First-principles data

| formula | symmetry | system | method | remark | result |
|---|---|---|---|---|---|
| alpha-quartz SiO2 | P3221 | interstitial C, charge -1, spin 1/2, about C1 symmetry, nucleus: O with 1 C at 1.33 Å and 1 Si at 1.84 Å, part of the defect, 1.33 Å from the atom with the most spin | DD-PBE0 on HSE06 geometries | the sign means little, as η is near 1 | quadrupolar coupling constant χ of oxygen-17 -9.65 MHz |
| monoclinic HfO2 | P21/c | Mn on Hf's site, charge +2, spin 5/2, about C1 symmetry, nucleus: O with 1 Mn at 2.01 Å and 3 Hf at 2.21 to 2.58 Å, 2.01 Å from the atom with the most spin | r²SCAN on HSE06 geometries | - | quadrupolar coupling constant χ of oxygen-17 -2.76 MHz; local spin population from Voronoi analysis 0.112 electrons |
| monoclinic IGZO (InGaZnO4) | P2/m | Zn on the Ga site (Zn_Ga), Ga and Zn ordered in rows, charge 0, spin 1/2, about Cs symmetry, nucleus: O with 1 Zn at 2.00 Å and 3 In at 2.16 to 2.17 Å, 2.89 Å from the atom with the most spin, mean of 2 alike | HSE06 | the sign means little, as η is near 1 | quadrupolar coupling constant χ of oxygen-17 -0.55 MHz; electric field gradient asymmetry parameter 0.93 |
| sapphire (alumina) | - | pair made of an O monovacancy and a C atom occupying an Al lattice site (V_O–C_Al), charge 0, spin 1/2, about C1 symmetry, nucleus: O with 3 Al at 1.76 to 1.84 Å, 2.75 Å from the atom with the most spin | r²SCAN on HSE06 geometries | this charge is never the stable one | quadrupolar coupling constant χ of oxygen-17 3.58 MHz; local spin population from Voronoi analysis 0.021 electrons |
| hafnon (hafnium silicate) | - | Al atom occupying a Si lattice site (Al_Si), charge +1, spin 1, about C2 symmetry, nucleus: O with 1 Al at 1.79 Å and 2 Hf at 2.19 to 2.36 Å, with the most spin, mean of 2 alike | r²SCAN on HSE06 geometries | a lower, rearranged state exists | quadrupolar coupling constant χ of oxygen-17 -11.1 MHz; local spin population from Voronoi analysis 0.689 electrons |